{"formula": "TiV6Mo2", "sg": "C2/m", "xc": "r²SCAN", "mean Bader basin volume (Ti) [Å³]": 10.9, "mean Bader basin volume (V) [Å³]": 12.9, "mean Bader basin volume (Mo) [Å³]": 19.6}
{"formula": "ScMgSn", "sg": "P63/mmc", "xc": "r²SCAN", "mean Bader basin volume (Sc) [Å³]": 14.6, "mean Bader basin volume (Mg) [Å³]": 6.9, "mean Bader basin volume (Sn) [Å³]": 44.4}
{"formula": "C11H11N5O5", "sg": "P-1", "xc": "r2SCAN+rVV10", "mean Bader basin volume (C) [Å³]": 8.5, "mean Bader basin volume (H) [Å³]": 3.8, "mean Bader basin volume (O) [Å³]": 16.4, "mean Bader basin volume (N) [Å³]": 13.8}
{"formula": "Pd2Si3", "sg": "P63/mmc", "xc": "r²SCAN", "mean Bader basin volume (Pd) [Å³]": 18.2, "mean Bader basin volume (Si) [Å³]": 14.1}